Simulation summary

rVV10 gives C₄H₃Cl₂NS (P2₁/c, no. 14) (at 6 GPa) a conduction-band effective mass of 1.13 m₀.
HSE predicts that CsBiH (C2/m, no. 12) has a conduction-band effective mass of 0.39 m₀.